DFT results

A C atom (in C11H13Hf; bonded to H, 2 C and Hf; one of 10 alike) of the adsorbed product of the step O-H* + HfCp2Me2 → O-Hf(C5H5)2Me* + CH4 on α-cristobalite SiO2(101) with 4.9 single silanols per nm² (coverage 0.61 per nm²) was studied in PBEsol ΔSCF on r²SCAN+rVV10 geometries (remark: its lab check passed, but had no case like this; the product may have lower forms), where its core-level C 1s binding energy (from the vacuum level of the adsorbate-free surface, calibrated to one measured line) equals 290.21 eV.